First-principles data

| crystal | symmetry | case | method | volume [Å³/atom] |
|---|---|---|---|---|
| Ge<sub>2</sub>BiInS<sub>5</sub> | P3m1 | - | rVV10 | 23 |
| B<sub>6</sub>P<sub>5</sub>N | Cm | - | GGA-PBEsol | 10 |
| NbCrN2 | P4/mmm | -3% uniaxial strain along [100] | GGA-PBEsol | 10 |
| Al<sub>4</sub>Cu<sub>3</sub>Ag<sub>3</sub>La<sub>2</sub> | Amm2 | [010] axis strained uniaxially by -0.8% | GGA-PBE | 19 |